With DFT-PBEsol, we obtain for LiWO2 (R-3m) a heat of formation of -1.86 eV atom⁻¹.
With DFT-PBEsol, we obtain for MgCu5S3Se3 (P3m1) a heat of formation of -0.33 eV atom⁻¹.
Calculations on Ta2NbCN2 (Pm) with DFT-PBEsol yield a heat of formation of -1.01 eV atom⁻¹.
Calculations on ScBN2 (P3m1) with DFT (LDA) (remark: doubtful: it includes the strain energy of another functional's geometry) yield a heat of formation of -1.02 eV atom⁻¹.
Calculations on ZnSnSe2 (P-6m2) with rVV10 yield a heat of formation of -0.38 eV atom⁻¹.
With SCAN, we obtain for Al2NiTa (I-4m2) (remark: doubtful: it includes the strain energy of another functional's geometry) a heat of formation of -0.25 eV atom⁻¹.
Calculations on ScIn5N6 (P31m) with WC yield a heat of formation of -0.44 eV atom⁻¹.
Calculations on Al3In2P4As (R3m) with DFT (LDA) (remark: doubtful: it includes the strain energy of another functional's geometry) yield a heat of formation of -0.40 eV atom⁻¹.